HSE06 predicts that hexagonal molybdenum mononitride (No. 194) (at p = 1.5 GPa) has a density of states within about 0.2 eV of the Fermi energy of 0.274 states/eV per atom.
HSE12s gives Ta2NbWCu2 (Cmmm) (on the lattice of Ta2NbWRu2) a density of states within about 0.2 eV of the Fermi energy of 0.458 states/eV per atom.
PBEsol gives cubic ordered Al0.25In0.75P (No. 221) a density of states within about 0.2 eV of the Fermi energy of 0.521 states/eV per atom.
BLYP gives cubic TiW2 (No. 227) a density of states within about 0.2 eV of the Fermi energy of 0.529 states/eV per atom.